Simulation summary

## W (110), bare, reaction WF6 → WF5* + F* at a full inhibitor layer of butanethiol (bound by BuSH → C4H9S* + ½ H2; 6.1 per nm²), less one molecule per cell,, 1.48 nm² cell
r²SCAN+rVV10 results
remark: not checked against measurements; a lower path may exist; the inhibitors move aside, over an unknown barrier; the reference layer relaxed to a lower form; the top may be a constrained point on the way into the layer
transition-state energy relative to the separated reactants: -0.99 eV
increase in TS energy caused by the inhibitor, relative to the uninhibited surface, each at its best site: 1.11 eV

## Cu (111), bare, reaction TiI4 → TiI3* + I* at a full inhibitor layer of aniline (bound by aniline → C6H6N* + ½ H2; 5.4 per nm²), less one molecule per cell,, 1.48 nm² cell
r²SCAN+rVV10 results
remark: not checked against measurements
transition-state energy relative to the separated reactants: 0.21 eV
activation energy Ea referenced to the adsorbed state: 0.68 eV
increase in TS energy caused by the inhibitor, relative to the uninhibited surface, each at its best site: 3.25 eV
ΔE_rxn (separated reactants → adsorbed products): -0.77 eV

## clean (100) surface of TiN, reaction [CH3O3S]* + Mo(CO)6 → [CH3O3S]Mo(CO)5* + CO at a full inhibitor layer of methanesulfonic acid (bound by MeSO3H → CH3SO3* + ½ H2; 5.6 per nm²), 1.78 nm² cell
r²SCAN+rVV10 results
remark: not checked against measurements
transition-state energy relative to the separated reactants: 1.12 eV
activation energy Ea referenced to the adsorbed state: 1.49 eV
ΔE_rxn (separated reactants → adsorbed products): 0.75 eV
reaction energy to the fully separated products, referenced to the separated reactants: 0.77 eV

## model native oxide of W: a-WO3, 4.1 OH nm⁻², reaction O-H* + HfCl4 → O-HfCl3* + HCl at a full inhibitor layer of 3-hexyne (bound by hexyne + H* → C6H11*; 2.7 per nm²), 1.46 nm² cell
rev-vdW-DF2//r²SCAN+rVV10 results
remark: not checked against measurements; from a constrained structure, not a true saddle; one patch of a glass that a learned potential made; the products lie above the transition state
transition-state energy relative to the separated reactants: 0.76 eV
increase in TS energy caused by the inhibitor, relative to the uninhibited surface, each at its best site: 1.37 eV

## Ru (0001), bare, reaction Ru(tmm)(CO)3 → Ru(tmm)(CO)2* + CO* (Ru(tmm)(CO)3 = tricarbonyl(trimethylenemethane)ruthenium) at a full inhibitor layer of benzenethiol (bound by PhSH → C6H5S* + ½ H2; 1.9 per nm²), 1.57 nm² cell
rev-vdW-DF2//r²SCAN+rVV10 results
remark: not checked against measurements; the inhibitors move aside, over an unknown barrier; the top may be a constrained point on the way into the layer
transition-state energy relative to the separated reactants: 0.32 eV
increase in TS energy caused by the inhibitor, relative to the uninhibited surface, each at its best site: 3.65 eV

## methylated amorphous SiO2 (a model of SiOCH), with 2.8 Si-CH3 and 1.4 OH per nm², carrying the product of O-H* + Mo(NMe2)4 → O-Mo(NMe2)3* + HNMe2, reaction Mo(NMe2)3* + H2 → MoH(NMe2)2* + HNMe2, 1.45 nm² cell
HSE06-D3(BJ)//r²SCAN+rVV10 results
remark: not checked against measurements; one patch of a glass that a learned potential made; the reference surface isn't in its lowest form; the reference surface relaxed to a lower form; the slab may have a lower form
transition-state energy relative to the separated reactants: 1.00 eV

## hydroxyl-covered (-111) face of monoclinic-phase HfO2 with 2.3 singly coordinated and 2.3 bridging OH species per nm², reaction O-[C3H9Si]* + HfCl4 → O-HfCl3* + [C3H9Si]Cl at a full inhibitor layer of (dimethylamino)trimethylsilane (bound by SiMe3(NMe2) + H* → SiC3H9* + C2H7N; 3.1 per nm²), 1.31 nm² cell
rev-vdW-DF2//r²SCAN+rVV10 results
remark: not checked against measurements; a higher saddle may lie on the way
transition-state energy relative to the separated reactants: 2.32 eV
activation energy Ea referenced to the adsorbed state: 2.60 eV

## 4H-SiC(0001), with one H on each top Si atom, reaction Si-H* + Mo(PhEt)2 → Si-Mo(PhEt)(PhEt·H)* (Mo(PhEt)2 = bis(ethylbenzene)molybdenum), 0.98 nm² cell
r²SCAN+rVV10 results
remark: this method missed its lab check on barriers; a higher saddle may lie on the way; a lower path may exist; a structure isn't fully relaxed; crowded by its periodic images; on the hexagonally stacked one of this polytype's two terraces; other bonds change too
transition-state energy relative to the separated reactants: 2.46 eV

## non-crystalline Al2O3 with 7.2 surface OH groups per square nanometer, reaction [C5H7O2]* + Mo(NMe2)4 → NMe2* + [C5H7O2]Mo(NMe2)3* (Mo(NMe2)4 = tetrakis(dimethylamido)molybdenum) at a full inhibitor layer of acetylacetone (enol) (bound by Hacac + OH* → C5H7O2* + H2O; 3.6 per nm²), 1.11 nm² cell
HSE06-D3(BJ)//r²SCAN+rVV10 results
remark: not checked against measurements; from a constrained structure, not a true saddle; one patch of a glass that a learned potential made; the slab has a lower form; the top may be a constrained point on the way into the layer
transition-state energy relative to the separated reactants: 2.18 eV

## hydroxylated (0001) surface of hexagonal La2O3 with 10.0 OH groups per nm², reaction [C4H9S]* + HfCl4 → Cl* + [C4H9S]HfCl3 at a full inhibitor layer of butanethiol (bound by BuSH + OH* → C4H9S* + H2O; 5.8 per nm²), 1.20 nm² cell
ωB97M-V//r²SCAN+rVV10 results
remark: not checked against measurements; a higher saddle may lie on the way; from a constrained structure, not a true saddle; other bonds change too; the slab has a lower form; the surface has many forms, and lower ones may exist
transition-state energy relative to the separated reactants: 1.63 eV
activation energy Ea referenced to the adsorbed state: 2.02 eV

## Mo (110), bare, reaction Si(NCO)4 → Si(NCO)3* + NCO* at a full inhibitor layer of butanethiol (bound by BuSH → C4H9S* + ½ H2; 5.9 per nm²), 1.54 nm² cell
r²SCAN+rVV10 results
remark: not checked against measurements; the inhibitors move aside, over an unknown barrier; the top may be a constrained point on the way into the layer
transition-state energy relative to the separated reactants: 2.65 eV
increase in TS energy caused by the inhibitor, relative to the uninhibited surface, each at its best site: 6.84 eV